Task: estimate the HSE06 result for a Fe dopant on a Si site in 4H-SiC (4H polytype, charge 0, spin 2, on the hexagonal site of Si, about Cs symmetry, nucleus: C with 3 Si at 1.87 to 1.90 Å and 1 Fe at 1.98 Å, 1.98 Å from the atom with the most spin, mean of 2 alike).
Answer: smallest-magnitude principal value of the ¹³C hyperfine tensor -0.74 MHz, ¹³C hyperfine tensor eigenvalue with the second-largest absolute value -2.40 MHz, largest-magnitude principal value of the ¹³C hyperfine tensor -11.2 MHz and part of the ¹³C hyperfine constant a_iso due to core-electron spin polarization 3.18 MHz

Task: estimate the HSE06 result for Cu on a lattice site in diamond (C) (charge 0, spin 3/2, about Td symmetry, nucleus: C with 4 C at 1.54 to 1.55 Å, 2.96 Å from the atom with the most spin, mean of 12 alike).
Answer: smallest-magnitude principal value of the ¹³C hyperfine tensor 1.51 MHz, ¹³C hyperfine tensor eigenvalue with the second-largest absolute value 2.50 MHz, largest-magnitude principal value of the ¹³C hyperfine tensor 2.88 MHz and part of the ¹³C hyperfine constant a_iso due to core-electron spin polarization -0.55 MHz